[DFT-PBE] barium vanadium telluride BaVTe₃ (space group P6₃/mmc, No. 194): largest local moment = 1.58 μ_B, net magnetization = 0.09 T, abs((N_↑ − N_↓)/(N_↑ + N_↓)) at EF = 38 %, energy advantage of parallel spin alignment over the best alternative arrangement = 38 meV per magnetic atom
[r2SCAN+U] K4ScCr2F12 (space group Imma): largest local moment = 3.07 μ_B, net magnetization = 0.00 T, energy advantage of parallel spin alignment over the best alternative arrangement = -5 meV per magnetic atom
[DFT-r2SCAN] Pm-Au-Zn compound PmAu₅Zn (space group P4₂/mmc, No. 131) (remark: 4f moments left out): magnetic moment per atom = 0.00 Bohr magnetons per atom
[DFT-r2SCAN] magnesium copper aluminum silicide Mg₆Cu₇Al₃Si₂ (space group C2/m, No. 12): density = 4.54 g/cm3, energy relative to competing phases = 32 meV/atom, cohesion energy = 3.41 eV/atom, N(EF) = 0.21 per eV per atom
[DFT-r2SCAN] calcium beryllium nitride CaBe₅N₄ (space group I4̄, No. 82): magnetic moment per atom = 0.00 Bohr magnetons per atom
[DFT-r2SCAN] chromium thorium telluride CrThTe₃ (space group Pnma, No. 62): calculated energy gap = 0.25 eV
[DFT-r2SCAN] LuAsS (space group Pnma, No. 62): calculated energy gap = 0.00 eV
[r2SCAN+rVV10] thallium hafnium telluride TlHf₂Te₆ (space group Amm2, No. 38): density = 7.99 g/cm3, energy relative to competing phases = 28 meV/atom, cohesion energy = 4.11 eV/atom, N(EF) = 0.10 per eV per atom
[DFT-r2SCAN] yttrium nickel oxide YNiO₃ (space group Pnma, No. 62): volume = 10.5 Å³/atom
[DFT-r2SCAN] L21 Ru₂TiGe: volume = 13.8 Å³/atom
[DFT-r2SCAN] ruthenium rhodium germanide Ru₃RhGe₄ (space group R3, No. 146): density = 10.04 g/cm3, cohesion energy = 5.27 eV/atom, N(EF) = 0.365 per eV per atom
[DFT-HSE06] cesium osmium fluoride CsOsF₆ (space group F4̄3m, No. 216): calculated energy gap = 3.77 eV